Task: estimate the transition-state theory on r2SCAN+rVV10 result for the reaction HfCl4 → HfCl3* + Cl* at a full inhibitor layer of trimethoxy(propyl)silane (bound by Si(nPr)(OMe)3 → SiC5H13O2* + CH2O* + ½ H2; 2.0 per nm²), less one molecule per cell, on bare W(110) (1.48 nm² cell, gas at 10 Pa) (remark: not checked against measurements; the product can fall back, so it assumes a further step that takes 1 s; the reference layer relaxed to a lower form; with estimated vibrations).
Answer: log10 of the net rate per site in s⁻¹ at 150 °C, ignoring competing reactions 3.9, log10 of the net rate per site in s⁻¹ at 250 °C, ignoring competing reactions 3.5 and log10 of the net rate per site in s⁻¹ at 350 °C, ignoring competing reactions 3.1

Q: What does r2SCAN + Boltzmann transport with a constant relaxation time give for Li2Ga [Cmcm] (r2SCAN structure, axes c < a < b) (remark: this method missed its lab check on Hall coefficients for a constant mean free path; a component's sign depends on the scattering that is assumed)?
A: The weak-field ordinary Hall coefficient at 295 K with the magnetic field along the a axis is 1.50 ×10⁻¹⁰ m³/C, the ordinary R<sub>H</sub> (B ∥ b, B → 0, 295 K) is 0.307 ×10⁻¹⁰ m³/C, the ordinary weak-field Hall coefficient at 295 K with the field along the c axis (negative for electron-like carriers) is 0.369 ×10⁻¹⁰ m³/C and the direction-averaged initial slope dρ_H/dB of the ordinary Hall resistivity at 295 K (negative if electron-like) is 0.724 ×10⁻¹⁰ m³/C.

Q: What does r2SCAN+rVV10 give for zinc-blende-structured Al<sub>0.67</sub>Sc<sub>0.33</sub>N with 4.17 compensating cation vacancies per 100 cation sites and 4.17 compensating N vacancies per 100 N sites (0 GPa, Al<sub>30</sub>Sc<sub>16</sub>N<sub>46</sub> quasirandom supercell, single configuration)?
A: The effective number of nearest neighbors of Sc is 3.8, the mean interatomic distance from Sc to its bonded neighbors is 2.080 angstrom, the effective number of nearest neighbors of Al is 3.9, the mean interatomic distance from Al to its bonded neighbors is 1.896 angstrom, the effective number of nearest neighbors of N is 3.6 and the mean interatomic distance from N to its bonded neighbors is 1.937 angstrom.

Task: estimate the DD-PBE0 result for an O vacancy in amorphous InGaZnO4 (168-atom sample no. 6) (remark: a learned potential made the glass; not checked against measurements).
Answer: E<sub>CBM</sub> − ε(+2/0), each charge state in its own ground-state site 0.14 eV

Task: estimate the scalar-relativistic MP2 result for the neon–lutetium neutral-atom pair in isolation (lowest-energy state found, classical scattering from the repulsive branch, as a function of c.m. collision energy) (remark: not checked against measurements; less sure, as one determinant describes the pair poorly).
Answer: σ<sub>MT</sub>(E = 100 eV) 3.24 Å², σ<sub>MT</sub>(E = 300 eV) 1.90 Å², σ<sub>MT</sub>(E = 1000 eV) 1.00 Å² and σ<sub>MT</sub>(E = 3000 eV) 0.499 Å²

Q: What does r²SCAN give for an O atom (bonded to 1 In and 2 Ga; 3.11 Å from the defect) at interstitial H (charge -1; as H on metal; nearest metals In at 1.8 Å, In at 1.9 Å, Ga at 2.7 Å, Ga at 3.2 Å and In at 3.4 Å) in a-InGaZnO (In:Ga:Zn = 2:2:1) (remark: not checked against measurements; a learned potential made the glass; usually not the lowest form at this charge; without the cell's charged background, about 0.2 eV higher per unit of positive charge; with the core hole its sign may differ)?
A: The initial-state oxygen 1s core-electron binding energy minus its mean value in the film without defects is -0.07 eV and the initial-state O 1s core-level binding energy shift relative to the same atom in the defect-free structure is -0.14 eV.

Q: What does HSE give for Si_Ga + H near the interface of amorphous SiO<sub>2</sub> on amorphous InGaZnO<sub>4</sub> (depth in a-InGaZnO<sub>4</sub> = 2.5 Å, relative to interface 1) (remark: one site in one model; shallow levels aren't counted)?
A: The charge state stable throughout the band gap of amorphous InGaZnO<sub>4</sub> is 2 e.

Task: estimate the one-shot HSE06 on r2SCAN+rVV10 orbitals and geometries result for a free-standing (100) film of 8 cation layers cut from tetragonal (P42/nmc) HfO2 (indexed on a 3.6 × 3.6 × 5.2 Å cell, with 1 H2O taken up on each face per 37 Å² cell) (remark: the same calculation in r2SCAN+rVV10 missed its lab check; it may have no barrier to the lower form; only metastable).
Answer: surface energy σ (mean of both faces, relative to the crystal and free H2O at 0 K) 0.6 J/m²

Q: What does r2SCAN ΔSCF on HSE06 geometries give for a Si atom (bonded to 3 Si at 2.38 to 2.40 Å; 3.7 Å from the defect's centre; 3.2 Å into the Si from the interface) at a Si vacancy (charge -2; 0.6 Å into the Si from the interface) in a stack of Si<sub>4</sub>O<sub>5</sub>N<sub>2</sub>-covered Si(001) (remark: atoms' shifts narrowly missed their lab check; one small model of the interface; atoms move off their sites; the frozen core made Si's shifts 12% too large in test molecules; not converged with the cell's size)?
A: The Si 2p binding energy shift with respect to the same atom without the defect is -1.27 eV.

Q: What does rev-vdW-DF2//r2SCAN+rVV10 give for the etch step (*O)2SiF2 + HF(g) + H2O(g) → (*O)SiF3 + *OH + H2O(g) (HF breaking the Si-O back bond, with H2O as the proton's relay; once the site has reacted with 1 HF) on α-cristobalite SiO<sub>2</sub>(101) with 4.9 × 10¹⁴ F atoms per cm² (1.63 nm² supercell) (remark: not checked against measurements)?
A: The total co-adsorption energy of the two molecules in the initial state, negative for binding is -0.79 eV, the E<sub>rxn</sub>, isolated reactants to isolated products is -0.18 eV, the most favorable ΔE<sub>r</sub> among the sites examined, with reactants and products both at infinite separation is -0.46 eV and the reaction energy before product desorption, relative to the separated reactants is -0.63 eV.

Q: What does ωB97M(2) with measured sublimation enthalpies give for the reaction Rh(acac)3(g) + 57/2 O3(g) → Rh(s) + 9 CO2(g) + 6 CO(g) + 57/2 O2(g) + 21/2 H2O(g) (acac: acetylacetonate) (remark: the same calculation in ωB97M-V missed its lab check)?
A: The heat of reaction at 298 K (ΔH) is -110.07 eV.

Task: estimate the rev-vdW-DF2//r2SCAN+rVV10 result for dicarbonyl(methylcyclopentadienyl)(nitrosyl)molybdenum adsorbed on amorphous Al2O3 with 7.2 OH per nm² (1.11 nm² cell) (remark: not checked against measurements; one patch of a glass that a learned potential made; the slab has a lower form).
Answer: molecular E<sub>ads</sub>, negative for exothermic adsorption -0.94 eV

Task: estimate the r2SCAN+rVV10 result for a Pca2_1 Hf<sub>0.5</sub>Zr<sub>0.5</sub>O<sub>2</sub> (101) slab in vacuum (3 cation layers) (polar axis: c, ordering: alternate Hf and Zr planes, adsorbates: none, face labels: by as-cut polarization) (remark: not checked against measurements; the film left that phase as it relaxed, and what it became depends on the search).
Answer: average net cation charge from Bader analysis in cation layer 1, counted from the face with positive bound charge 2.57 e, average net cation charge from Bader analysis in cation layer 2, counted from the face with positive bound charge 2.63 e and average net cation charge from Bader analysis in cation layer 3, counted from the face with positive bound charge 2.58 e

Q: What does r²SCAN give for the O<sub>2</sub> interstitial in amorphous Ga-Zn oxide with a cation ratio of Ga:Zn = 5:1 (site beside a cavity, triplet O<sub>2</sub> when q = 0, no metal–O bond at either end) (remark: a learned potential made the glass; not checked against measurements, and a related check on crystals missed; one site in one model)?
A: The charge-state transition level (2-/0) under the CBM is 0.59 eV, the charge-state transition level (-/0) under the CBM is 0.82 eV and the charge-state transition level (2-/-) under the CBM is 0.36 eV.

Q: What does r2SCAN+rVV10 give for the reaction Si-O + HCl → Si-Cl + H-O of one molecule with one Si-O bond in amorphous silicon oxycarbide with 9% C and no H (modelled as Si42C10O64) (at one 1.66 Å bond picked as typical, with the attacked Si bonded to 3 O and 1 C, and the leaving O to 2 Si at an angle of 129° to the bond, before the molecule comes) (remark: the glass is a bond-switching model)?
A: The Bader atomic charge Q of the attacked silicon centre is 3.14 e and the net Bader charge on the departing O is -1.63 e.

Q: What does r²SCAN give for Ge (Fd-3m) with C on 0.463% of the Ge sites (2.0×10²⁰ cm⁻³) (periodic array of neutral dopants, at the undoped r2SCAN lattice, no spin-orbit coupling, conduction band edge taken at L) (remark: not checked against measurements)?
A: The host-band free-carrier count per dopant is 0.00.